Q: What does r2SCAN meta-GGA give for the tetragonal VLaO4(100) surface (11.3 Å thick film)?
A: The theoretical smallest valence-to-conduction band gap at the same k-point is 3.438 eV.